PBE0-D3(BJ)//ωB97X-D3(BJ) gives IrS2 → IrS + S (gas phase) (remark: not checked against measurements) a dissociation energy at 0 K of 4.09 eV.

rev-vdW-DF2 on r²SCAN+rVV10 geometries predicts that lone rhodium atom on a free-standing one-layer 1T-HfSe2 membrane with one missing Se atom in the top face (remark: not checked against measurements; may not be converged; leaving the opening costs more) has an out-of-plane diffusion barrier across the sheet from the top side, from the landing site of 1.01 eV and a bottom-to-top penetration barrier (Eb) from the as-landed adsorbed state of 0.81 eV.